With r2SCAN+rVV10, we obtain for PuCsH₂Cl₈ (space group P1̄, no. 2) a cell volume per atom of 26.2 Å³ per atom.
With r2SCAN+U, we obtain for CaSnVO5 (space group C2/c) a valence-band separation E_v1 − E_v2 within the VBM spin channel of 2.15 eV.